Compound	Symmetry	Method	Result	observed
ScFeAl	Amm2	r²SCAN	largest atomic magnetic moment 2.53 Bohr magnetons; saturation magnetization 0.41 T; magnitude of the spin polarization at the Fermi level 16 %; magnetic energy difference ΔE = E_other − EFM (lowest-energy other order) 4 meV per magnetic atom	-
Ti6Sn2As(11-21) surface	P-62m	r²SCAN	r2SCAN energy change on adsorption of H2O without dissociation -0.95 eV	-
CoGa15Si16O48	P31m	PBE0	theoretical energy gap 3.03 eV	-
chalcopyrite-type ZnSiP2	-	r2SCAN+rVV10	E_f -0.39 eV atom⁻¹	formation enthalpy -123.9 kJ/mol